Relaxed structures from a DFT study of the reaction SiH3CH3* → SiH2CH3* + H* on Si-terminated IrSi(011) (axes b < a < c) precovered with 2.5 CH2CHCH2 per nm²

They can include metastable forms and reference structures, such as a clean host or a free molecule. Learned potentials proposed many of the starting structures, and made any amorphous part.

A slab (C12H20Ir48Si48), relaxed in rev-vdW-DF2 with the first 48 atoms held:
128
Lattice="13.176 0 0 -5.5698 11.9409 0 0 0 27.5" pbc="T T F"
Si 6.923 2.416 6
Si -0.296 2.818 6
Si 2.237 5.401 6
Si 8.194 5.803 6
Si -2.449 8.386 6
Si 3.507 8.788 6
Si 6.04 11.371 6
Si -1.179 11.774 6
Ir 0.398 0.6 6.788
Ir 4.62 2.107 6.788
Ir 8.888 3.585 6.788
Ir -0.066 5.092 6.788
Ir 4.201 6.571 6.788
Ir 8.423 8.078 6.788
Ir -0.485 9.556 6.788
Ir 3.737 11.063 6.788
Ir 6.696 0.194 7.05
Ir 10.963 1.672 7.05
Ir 2.009 3.179 7.05
Ir 6.277 4.657 7.05
Ir -2.677 6.164 7.05
Ir 1.59 7.643 7.05
Ir 5.812 9.15 7.05
Ir -3.096 10.628 7.05
Si 2.703 0.961 7.837
Si 8.66 1.364 7.837
Si 11.193 3.947 7.837
Si 3.973 4.349 7.837
Si 6.506 6.932 7.837
Si -0.713 7.334 7.837
Si 1.82 9.917 7.837
Si 7.777 10.319 7.837
Si 12.434 0.724 8.916
Si 5.215 1.126 8.916
Si 7.747 3.709 8.916
Si 0.528 4.111 8.916
Si 3.061 6.694 8.916
Si 9.018 7.096 8.916
Si -1.625 9.68 8.916
Si 4.331 10.082 8.916
Ir 10.131 0.415 9.704
Ir 1.222 1.894 9.704
Ir 5.444 3.401 9.704
Ir 9.712 4.879 9.704
Ir 0.758 6.386 9.704
Ir 5.025 7.864 9.704
Ir -3.929 9.371 9.704
Ir 0.339 10.849 9.704
Ir 7.508 1.49 9.92
Ir -1.378 2.953 9.884
Ir 2.838 4.51 9.941
Ir 7.126 5.948 9.873
Ir -1.863 7.469 9.926
Ir 2.426 8.922 9.882
Ir 6.625 10.449 9.887
Ir -2.259 11.919 9.928
Si 3.499 2.272 10.681
Si 9.524 2.633 10.67
Si -1.206 5.252 10.698
Si 4.857 5.624 10.681
Si 7.306 8.234 10.685
Si 0.152 8.608 10.677
Si 2.607 11.219 10.701
Si -4.546 11.581 10.703
Si 0.044 1.995 11.892
Si 6.04 2.417 11.89
Si 8.588 4.999 11.898
Si 1.3 5.364 11.881
Si 3.86 7.935 11.918
Si -3.349 8.414 11.895
Si -0.781 10.98 11.895
Si 5.143 11.347 11.899
Ir 6.234 4.746 12.442
Ir 10.902 1.729 12.488
Ir 2.071 3.129 12.453
Ir 1.52 7.694 12.488
Ir 5.886 9.116 12.461
Ir 6.768 0.208 12.58
Ir 8.304 2.747 12.633
Ir -2.616 6.189 12.571
Ir -1.066 8.723 12.643
Ir -3.107 10.71 12.582
Ir 4.113 1.251 12.677
Ir -0.601 4.194 12.669
Ir 3.536 5.649 12.673
Ir 7.916 7.201 12.684
Ir 3.223 10.155 12.663
Ir 7.407 11.692 12.666
Si 9.059 0.51 13.549
Si 5.644 6.866 13.509
Si 8.08 9.486 13.549
Si 1.754 0.968 13.553
Si 4.344 3.508 13.553
Si 10.289 3.867 13.552
Si -0.333 6.487 13.551
Si 0.935 9.835 13.553
C 6.823 0.153 14.823
C -2.58 6.125 14.813
C -3.207 10.731 14.829
C 3.821 5.695 14.907
H 6.094 0.928 15.096
H 2.79 5.992 15.144
H 9.877 6.908 15.079
H -2.21 10.367 15.106
C 10.11 4.735 15.232
C 4.86 6.743 15.24
C 0.799 10.691 15.245
C 2.135 0.243 15.273
C 8.246 0.528 15.268
C 4.146 4.259 15.306
C -1.155 6.484 15.269
C -4.31 9.755 15.254
H 9.04 4.748 15.5
H 4.404 7.719 15.47
H -3.893 8.81 15.636
H -0.251 10.692 15.582
H 3.059 0.7 15.666
H 8.287 1.545 15.691
H -1.111 7.491 15.716
H 3.295 3.776 15.811
H 5.048 4.177 15.931
H 1.336 0.349 16.023
H -0.736 5.758 15.985
H 5.552 6.458 16.047
H 1.417 10.249 16.043
H 8.185 10.166 16.016
H 3.104 11.761 15.995
H 10.681 4.294 16.064
